With r2SCAN meta-GGA, we obtain for Hf2CoSi2 (space group C2/m) a volume of 15 Å³ per atom.

With r²SCAN+rVV10, we obtain for Tl4MnSc3Se8 (space group R-3m) a volume of 25 Å³ per atom.